DFT results

| Formula | Space group | Method | Remark | Result |
|---|---|---|---|---|
| CaSn$_{3}$PbS$_{5}$ | Imm2 | vdW-DF3-opt1 | doubtful: it includes the strain energy of another functional's geometry | formation energy -0.9 eV/atom |
| TiCoAl$_{2}$ | Cmmm | PET-OMat-S (machine-learned potential) | - | V/N 14 Å³ per atom |